Computed values

1. K2Ag2UTe4 [C2/m]: r²SCAN+rVV10 absolute local spin moment on U including SOC 2.05 μB
2. Yb2CoOsO6 [P-1]: r²SCAN+U absolute local spin moment on Yb including SOC 0.45 μB, absolute local spin moment on Co including SOC 2.56 μB, absolute local spin moment on Os including SOC 1.22 μB
3. BaAgPuO5 [C2/c]: r2SCAN meta-GGA absolute local spin moment on Pu including SOC 1.00 μB
4. TaW2Se4S2 [R3m]: r²SCAN+rVV10 absolute local spin moment on Ta including SOC 0.24 μB, total spin magnetization with SOC 0.56 μB per formula unit
5. Sr4MnTaO8 [Cmmm]: r²SCAN+U absolute local spin moment on Mn including SOC 3.36 μB
6. Li3MnTaO6 [C2]: r²SCAN+U absolute local spin moment on Mn including SOC 2.62 μB, total spin magnetization with SOC 3.00 μB per formula unit
7. MoFe2Pt9 [P4/mmm]: r2SCAN meta-GGA absolute local spin moment on Mo including SOC 0.59 μB, absolute local spin moment on Fe including SOC 3.57 μB, total spin magnetization with SOC 0.67 μB per formula unit
8. GdCuSnSe3 [Cmcm]: r2SCAN meta-GGA absolute local spin moment on Gd including SOC 6.96 μB
9. Ba2ScPuO6 [P-1]: r2SCAN meta-GGA absolute local spin moment on Pu including SOC 2.53 μB
10. RbNa2NpI6 [R3]: r²SCAN+U absolute local spin moment on Np including SOC 3.75 μB, total spin magnetization with SOC 3.89 μB per formula unit
11. Rb2BiUTe4 [P2/m]: r²SCAN+rVV10 absolute local spin moment on U including SOC 2.63 μB
12. NiTeF2 [R-3m]: r²SCAN+U+rVV10 absolute local spin moment on Ni including SOC 1.75 μB, total spin magnetization with SOC 1.91 μB per formula unit
13. LiSrPuTe3 [P21/m]: r²SCAN+rVV10 absolute local spin moment on Pu including SOC 4.77 μB
14. FeAuO4 [I41md]: r²SCAN+U absolute local spin moment on Fe including SOC 3.87 μB
15. K2Cu2US4 [C2/m]: r2SCAN meta-GGA absolute local spin moment on U including SOC 1.81 μB
16. FeRu4Ir3 [Pmn21]: r2SCAN meta-GGA absolute local spin moment on Fe including SOC 3.09 μB
17. Y2In3PuTe6 [C2/m]: r²SCAN+rVV10 absolute local spin moment on Pu including SOC 4.83 μB
18. Fe3Pt [R-3m]: r2SCAN meta-GGA absolute local spin moment on Fe including SOC 3.02 μB, absolute local spin moment on Pt including SOC 0.47 μB, total spin magnetization with SOC 9.14 μB per formula unit
19. Os2NBr8 [P-1]: r²SCAN+rVV10 absolute local spin moment on Os including SOC 0.31 μB
20. YMgSn [Pnma]: r2SCAN meta-GGA absolute local spin moment on Y including SOC 0.22 μB, total spin magnetization with SOC 0.58 μB per formula unit
21. Rb2Pu2TiS6 [C2/m]: r²SCAN+rVV10 absolute local spin moment on Pu including SOC 4.44 μB, absolute local spin moment on Ti including SOC 0.27 μB, total spin magnetization with SOC 9.69 μB per formula unit
22. TaNbMoFe [F-43m]: r2SCAN meta-GGA absolute local spin moment on Fe including SOC 1.61 μB
23. Cs3Sr2US6 [C2/m]: r²SCAN+rVV10 absolute local spin moment on U including SOC 1.10 μB, total spin magnetization with SOC 0.93 μB per formula unit
24. Fe4NiPt [Pmmm]: r2SCAN meta-GGA absolute local spin moment on Fe including SOC 3.05 μB, absolute local spin moment on Ni including SOC 0.90 μB, absolute local spin moment on Pt including SOC 0.42 μB, total spin magnetization with SOC 12.97 μB per formula unit
25. CaPdIO6 [P-31c]: r2SCAN meta-GGA absolute local spin moment on Pd including SOC 0.56 μB
26. Ce2OsPt3Si4 [P-4m2]: r2SCAN meta-GGA absolute local spin moment on Ce including SOC 0.78 μB
27. Pu2O2Cl [P-3m1]: r2SCAN meta-GGA absolute local spin moment on Pu including SOC 4.37 μB
28. SrCrAmNbO6 [F-43m]: r²SCAN+U absolute local spin moment on Cr including SOC 2.29 μB, absolute local spin moment on Am including SOC 6.14 μB, total spin magnetization with SOC 3.86 μB per formula unit
29. Y2TiTe4 [C2/m]: r²SCAN+rVV10 absolute local spin moment on Ti including SOC 1.39 μB
30. NaLiMnTe2 [P3m1]: r²SCAN+rVV10 absolute local spin moment on Mn including SOC 4.34 μB
31. Rb3NpF6 [P21/c]: r²SCAN+U absolute local spin moment on Np including SOC 3.31 μB, total spin magnetization with SOC 3.89 μB per formula unit
32. Rb2PbUSe4 [P2/m]: r²SCAN+rVV10 absolute local spin moment on U including SOC 1.89 μB